First-principles data

## Rh4Ir in I4/m, tetragonal, (1 1 0) surface, 12.7 Å thick film
r2SCAN results
surface energy: 2.80 J/m²

## Cu4ZnSn in F-43m, Cd substituting for Sn, 1 in 4
r2SCAN results
lattice constant a: 6.906 Å
mean distance from the doped site to its 16 nearest neighbours: 2.867 Å
change in volume per atom: -0.194 %

## CaAl2O4 in P21/m, K substituting for Ca, 1 in 4
PBEsol results
remark: doubtful: the moment doesn't fit the electron count, so bands are partly filled on this k-mesh
net spin moment of the cell: 0.798 μB
largest spin moment on one atom: 0.082 μB

## K2BC3N3 in Fdd2, Ge substituting for N (5-fold site), 1 in 12
r2SCAN results
substitution energy: 3.77 eV

## Co (cobalt), slab model of the (0001) surface, ca. 10 Å thick
PBEsol results
net magnetic moment: 1.59 μB per atom

## PtPdF8 in Imm2, orthorhombic
PBEsol results
mean electron effective mass: 3.29 electron masses

## SnPb4S4Te in I4mm, tetragonal
r2SCAN results
calculated band gap: 0.66 eV

## AgNO3 in R-3c, neutral N vacancy, 30-atom cell
HSE03 results
calculated widest gap near the Fermi level: 2.512 eV
calculated gap between filled and empty levels: 2.512 eV
net spin moment of the cell: 1 μB
largest spin moment on one atom: 0.323 μB

## Nb6MoSn in Pm-3
rev-vdW-DF2 results
density of states within about 0.4 eV of the Fermi level: 0.750 states/eV per atom

## Cs2SiH6 in P-3m1, trigonal, (11-20) surface, 5.7 Å thick film
EV93 results
ionization potential: 3.22 eV

## Pt4S6SeTe in P3m1, trigonal, neutral Pt-site vacancy (V_Pt) (site 4 of 4), cell size N_atoms = 36
BEEF-vdW results
density of states within about 0.4 eV of the Fermi level: 0.314 states/eV per atom

## Hg2Cd3Se4Te in P1, triclinic, Cu substitutional on Hg (Cu_Hg) (next to 2 Se and 2 Te), 1/6 substitution
HSE06 results
calculated widest gap near the Fermi level: 0.236 eV
calculated gap between filled and empty levels: 0.000 eV

## scheelite-type barium tungstate in I41/a, tetragonal, Ru substitutional on W (Ru_W), 1/4 substitution
DD-RSH-CAM results
calculated gap between filled and empty levels: 5.166 eV
net spin moment of the cell: 2 μB
largest spin moment on one atom: 1.091 μB

## rock-salt scandium monoselenide, (1 1 0) surface, 21.0 Å thick film
r2SCAN+D3(BJ) results
surface energy: 1.13 J/m²

## cubic magnesium nitride, Pd substitutional on Mg (Pd_Mg), 1/24 substitution
PET-OMAD-S+D3(BJ) (machine-learned potential) results
substitution energy: 3.73 eV

## NiY5Se4 in I4/m, tetragonal
PBEsol results
density of states within about 0.4 eV of the Fermi level: 0.609 states/eV per atom